crystal  system  functional  remark  result
freestanding Hf0.5Zr0.5O2 membrane with (001) faces and 6 cation layers, derived from the polar oIII polymorph (Pca2_1)  polar axis: c, cation order: alternating Hf/Zr planes, cell: 1×2 (53 Å²), positive face: 3 F⁻ added per cell, negative face: 3 O replaced with F per cell  LDA on r2SCAN+rVV10 geometries  not checked against measurements; includes the effect of the field from its faces' net charge; it may have no barrier to the lower form; only metastable  surface excess energy per unit area, averaged over the top and bottom surfaces and referenced to the crystal and free HF and H2O at 0 K 0.599 J/m^2; relative energy ΔE with the bulk m-phase (P21/c) and isolated HF and H2O at 0 K as reference states 208.7 meV per cation
a free-standing (011) film of 8 cation layers cut from polar orthorhombic (Pca21) ZrO2  polar axis c, 1×2 cell, with 1 × (F⁻ added on the positive face and O replaced by F on the negative face) per 76 Å² cell  LDA on r2SCAN+rVV10 geometries  not checked against measurements; includes the effect of the field from its faces' net charge; it may have no barrier to the lower form; only metastable  surface excess energy per unit area, averaged over the top and bottom surfaces and referenced to the crystal and free HF and H2O at 0 K 1.398 J/m^2; relative energy ΔE with the bulk m-phase (P21/c) and isolated HF and H2O at 0 K as reference states 452.8 meV per cation
freestanding polar orthorhombic (Pmn2_1) HfO2 (110) slab with 5 cation layers  3.4 × 5.1 × 3.8 Å cell setting, bare surfaces, lateral lattice parameters relaxed, areas from the unrelaxed slab  PBEsol on r2SCAN+rVV10 geometries  not checked against measurements; the film left that phase as it relaxed, and what it became depends on the search  slab energy in excess of the bulk crystal divided by the total area of both surfaces 1.099 J/m^2; energy difference E − Em (m: bulk monoclinic P21/c phase) 435.1 meV per cation; abs(E_vac(top face) − E_vac(bottom face)) 0.00 eV
substrate-free film of 5 cation layers cut parallel to (0001) from a wurtzite-type ZnO crystal (P63mc)  bare, faces named by its polarization as cut  LDA on r2SCAN+rVV10 geometries  not checked against measurements; the film left that phase as it relaxed, and what it became depends on the search  slab energy in excess of the bulk crystal divided by the total area of both surfaces 1.296 J/m^2; E_rel (ref. bulk WZ, P63mc) 292.6 meV per cation; vacuum level of the positively polarized surface relative to the negatively polarized surface -0.02 eV